Calculated properties

ion-pair process e⁻ + GeH<sub>3</sub>(SiH<sub>3</sub>) → [GeH<sub>3</sub>]⁻ + [SiH<sub>3</sub>]⁺ + e⁻ (gas phase) / B2GP-PLYP-D3(BJ)//ωB97X-D3(BJ) (remark: not checked against measurements) / minimum energy thermochemically required for the reaction at 0 K 9.60 eV
the gas-phase dissociative ionization e⁻ + BMe3(NCMe) → BMe3 + MeCN⁺ + 2 e⁻, NCMe: acetonitrile / PBE0-D3(BJ)//ωB97X-D3(BJ) (remark: not checked against measurements) / minimum energy thermochemically required for the reaction at 0 K 11.99 eV
gas-phase dissociative ionization e⁻ + IrCp(N2) → IrCp + N2⁺ + 2 e⁻ / r²SCAN-D4//ωB97X-D3(BJ) (remark: not checked against measurements) / minimum energy thermochemically required for the reaction at 0 K 17.41 eV
dissociative electron attachment to gas-phase AlH<sub>3</sub> yielding AlH<sub>2</sub>⁻ + H / CCSD(T)//ωB97X-D3(BJ) (remark: not checked against measurements) / minimum energy thermochemically required for the reaction at 0 K 2.48 eV
S⁻ formation from gas-phase SbS by electron attachment with loss of atomic Sb / B2GP-PLYP-D3(BJ)//ωB97X-D3(BJ) (remark: not checked against measurements) / minimum energy thermochemically required for the reaction at 0 K 1.58 eV
gas-phase dissociative electron attachment e⁻ + C5Me5 → C9H12⁻ (SMILES CC1=C(C)C(C)=C(C)[C]1) + CH3, parent molecule: pentamethylcyclopentadienyl radical / ωB97M-V//ωB97X-D3(BJ) (remark: not checked against measurements) / minimum energy thermochemically required for the reaction at 0 K 3.22 eV
gas-phase dissociative ionization e⁻ + SiMe(OH)3 → SiMe(OH)2 + OH⁺ + 2 e⁻ / CCSD(T)//ωB97X-D3(BJ) (remark: not checked against measurements) / minimum energy thermochemically required for the reaction at 0 K 18.79 eV
gas-phase ion-pair formation e⁻ + NEtMe → CH3CH2NCH2⁺ + H⁻ + e⁻, parent molecule: ethylmethylaminyl radical / CCSD(T)//ωB97X-D3(BJ) (remark: not checked against measurements) / minimum energy thermochemically required for the reaction at 0 K 9.64 eV
the gas-phase ion-pair formation e⁻ + WH2F3 → WH2F2⁺ + F⁻ + e⁻ / CCSD(T)//ωB97X-D3(BJ) (remark: not checked against measurements) / minimum energy thermochemically required for the reaction at 0 K 9.66 eV
gas-phase dissociative ionization e⁻ + InEt2(hmds) → InEt2 + hmds⁺ (rearranged) + 2 e⁻, hmds: bis(trimethylsilyl)amido / ωB97M-V//ωB97X-D3(BJ) (remark: not checked against measurements) / minimum energy thermochemically required for the reaction at 0 K 9.27 eV
gas-phase electron-impact dissociative ionization CuCl(OH) + e⁻ → OH⁺ + CuCl + 2e⁻ / PBE0-D3(BJ)//ωB97X-D3(BJ) (remark: not checked against measurements; the double hybrid and the other functionals disagree) / minimum energy thermochemically required for the reaction at 0 K 15.55 eV
S⁻ formation from gas-phase NS by electron attachment with loss of atomic N / B2GP-PLYP-D3(BJ)//ωB97X-D3(BJ) (remark: not checked against measurements) / minimum energy thermochemically required for the reaction at 0 K 2.65 eV